Simulation summary

At the r²SCAN+U level, KPu<sub>2</sub>Br<sub>8</sub> [#2] shows a N(E<sub>F</sub>) of 0.51 per eV per atom.